When Al1 Ca1 Ga2 Pt4 [R-3m] is calculated with r2SCAN meta-GGA, the plasma frequency is 5.69 eV, the v_F,rms is 7.72 ×10⁵ m/s, the figure of merit ρ_0λ is 12.7 ×10⁻¹⁶ Ω m², the minimum plasma frequency is 4.40 eV, the ħω_p (max) is 6.24 eV and the product of resistivity and electron mean free path along the most favourable axis is 10.8 ×10⁻¹⁶ Ω m².

We ran r2SCAN+rVV10 on Ag1 I3 Tl1 [P2_1/m] and found that its plasma frequency is 1.84 eV, its v_F,rms is 3.36 ×10⁵ m/s, its figure of merit ρ_0λ is 50.5 ×10⁻¹⁶ Ω m², its minimum plasma frequency is 0.69 eV, its ħω_p (max) is 2.56 eV and its product of resistivity and electron mean free path along the most favourable axis is 26.5 ×10⁻¹⁶ Ω m².